Computed values

Q: What does HISS+SOC give for K2GaBiO4 (space group P2/m)?
A: The V/N is 14.6 Å³/atom.